Simulation summary

With EAM (force field), we obtain for TiAg6Al5 (Cmmm, no. 65) (+0.5% (001) biaxial strain) a cell volume per atom of 17.0 Å3/atom.

With PBEsol, we obtain for CdHg3Te4 (Pmn21, no. 31) a ΔHf of -0.17 eV/atom.

Calculations on Au5Cu3 (I4mm, no. 107) (at p = 4 GPa) with EV93 yield an electronic DOS in a window of about ±0.2 eV centered on the Fermi energy of 0.266 states/eV per atom.

With r2SCAN+D3(BJ), we obtain for CsCuC2 (P4/mmm, no. 123) (at the lattice parameters of RbCuC2) a calculated E_gap of 1.50 eV.

Calculations on baddeleyite-type ScOF (+2% (001) biaxial strain) with optB86b-vdW yield a calculated minimum vertical band gap of 4.428 eV.

Calculations on Ca2BiNbO6 (C2/m) (-3% uniaxial strain along [010]) with GLLB-SC yield a calculated minimum vertical band gap of 3.773 eV.

Calculations on Bi6O8Te (R-3, no. 148) with HLE16 yield a me* of 0.69 m_0.

Calculations on InGaAl8As4Sb6 (Pm, no. 6) with PBEsol yield a reflectance at 589 nm of 40.32 %, a refractive index at 589 nm of 4.358, an extinction coefficient k at 589 nm of 0.709, a refractive index at 193 nm of 0.871, an extinction coefficient k at 193 nm of 2.274 and an onset energy of strong light absorption (abs. coeff. 10/μm) of 1.956 eV.

Calculations on CH2N4 (P1, no. 1) with r2SCAN+D3(BJ) yield a cell volume per atom of 10.0 Å3/atom.

Calculations on CoRu2Sb (Fm-3m) with SevenNet-0 (machine-learned potential) yield a cell volume per atom of 14.7 Å3/atom.

With HSE06, we obtain for TaNb2MoC4 (P1) (P1 order) (remark: doubtful: it includes the strain energy of another functional's geometry) a total energy with respect to the C2/m-ordered phase of -11.12 meV/atom.

With r²SCAN, we obtain for In4GaSb5 (R-3m, no. 166) a mass per unit volume of 6.919 g/cm^3, a mean nearest-neighbour distance of 2.988 Å, a unit-cell parameter a of 4.270 Å, a c-axis length of 51.87 Å and a mean Sb-site bond distance (CN = 6) of 3.013 Å.